Computed values

compound  symmetry  case  method  remark  result
clean Cu2O(111) surface  -  reaction Cu* + Hacnac(g) → Cu(acnac)* + H* (on O) (acnac = 4-iminopent-2-en-2-olate) at a top Cu atom (originally bonded to 1 O), periodic surface cell, 1.24 nm² in area  rev-vdW-DF2//r²SCAN+rVV10  not checked against measurements; its electronic state is in doubt  reaction energy of the ligand's uptake -1.12 eV
V_O near the interfaces of a HfO2/SiO2 bilayer on Si(001)  -  lower Si(001)/a-SiO2 interface (interface 4), 2.6 Å into the a-SiO2, site bonded to 2 Si  HSE06  one site in one model; one charge is only metastable; includes a wider rearrangement of the stack; not converged with the cell's size; this method missed its lab check  transition level above valence band of Si (+1/0) -1.07 eV; transition level below conduction band of Si (+1/0) 2.19 eV; transition level above valence band of amorphous HfO2 (+1/0) 2.15 eV; transition level below conduction band of amorphous HfO2 (+1/0) 3.40 eV; transition level above valence band of amorphous SiO2 (+1/0) 2.74 eV; transition level below conduction band of amorphous SiO2 (+1/0) 4.73 eV
bare Pt(111)  -  MoO2Cl2 adsorbed on a full inhibitor layer of (dimethylamino)trimethylsilane (bound by SiMe3(NMe2) → SiC5H14N* + ½ H2; 1.8 per nm²), 1.67 nm² cell, gas at 10 Pa  transition-state theory on r²SCAN+rVV10  not checked against measurements; with estimated vibrations  log10 of the equilibrium fractional coverage by the intact molecule, ignoring reactions (400 °C) -8.5
the reaction Ru(PhEt)(chd)* → Ru(cyclo[C(CHCH3)CHCHCHCHCH])(chd)* + H* on Ru(0001) precovered with 1.3 PhEt per nm²  -  1.59 nm² cell, PhEt: ethylbenzene, chd: 1,3-cyclohexadiene  RPBE//rev-vdW-DF2  the reactant is unbound in this method, so this means little  activation barrier from the adsorbed reactant 1.06 eV
PtSi  Pnma, no. 62  nickel substitutional on platinum  LAK + defect scattering theory  not checked against measurements; the crystal distorts easily, so it may depend on the cell; spin-orbit coupling would change it  residual resistivity in the dilute limit (averaged over directions) 4.55 μΩ cm per at.%
PbTe  Fm-3m, no. 225  slip by 1/2[110] on (001), interlayer distance across the slip plane: 3.27 Å  r²SCAN  -  slip vector length 4.621 Å
H interstitial in low-density amorphous InGaZnO4 (5.53 g/cm³)  -  168-atom supercell, sample 4  HISS + transition-state theory with r²SCAN prefactors  a learned potential made the glass; the activation energy is too high, to judge by measurements; corrected for the glass's own relaxation  log10 of the defect's diffusivity in cm²/s (at 100 °C, Fermi level at the conduction band minimum, with trapping at charge -1) -19.2; log10 of the defect's diffusivity in cm²/s (at 200 °C, Fermi level at the conduction band minimum, with trapping at charge -1) -15.5; log10 of the defect's diffusivity in cm²/s (at 300 °C, Fermi level at the conduction band minimum, with trapping at charge -1) -13.1; log10 of the defect's diffusivity in cm²/s (at 400 °C, Fermi level at the conduction band minimum, with trapping at charge -1) -11.4
the gas-phase reaction CH3CHCCCH2 → CH3CCCCH + H2  -  -  r²SCAN+rVV10//PBE0-D3(BJ)  the same calculation in ωB97M-V missed its lab check on main-group barriers  activation enthalpy at 298 K (one step) 321.5 kJ/mol